rhombohedral Sb(0001)/tetragonal Cu2HgGeS4(110) interface by r2SCAN+rVV10 with HSE06 band edges (remark: this method failed a lab check: a barrier's change between two metals on one substrate) => E_c − E_F at the interface 0.56 eV, E_F − E_v at the interface 0.52 eV